First-principles data

| Formula | Space group | Functional | Volume [Å³/atom] |
|---|---|---|---|
| orthorhombic Co9AlGa2 | Immm | SevenNet-0 (machine-learned potential) | 11.4 |
| cubic IrGe2 | Fm-3m | r²SCAN | 17.3 |
| trigonal Zn6Se5O | P31m | PET-MAD-S 1.6+D3(BJ) (machine-learned potential) | 20.1 |
| hexagonal Y4InAl | P-6m2 | PET-OMat-S (machine-learned potential) | 27.5 |